Computed values

With r²SCAN on HSE06 geometries, we obtain for the Vac_O–Vac_O pair in low quartz (silica) (charge -1, spin 1/2, about C2 symmetry, nucleus: O with 2 Si at 1.62 Å, 6.03 Å from the atom with the most spin, mean of 2 alike) a ¹⁷O CQ of -5.31 MHz and a N↑ − N↓ in the atom's Voronoi cell of 0.002 electrons.
Calculations on As_O in monoclinic hafnium oxide (charge 0, spin 1/2, on the O site with 3 Hf at a mean 2.08 Å, about C1 symmetry, nucleus: O with 3 Hf at 2.07 to 2.21 Å, 2.59 Å from the atom with the most spin) with HSE06 hybrid DFT (remark: this charge is never the stable one; the sign means little, as η is near 1) yield a ¹⁷O CQ of -1.41 MHz and a nuclear quadrupole coupling asymmetry η of 0.99.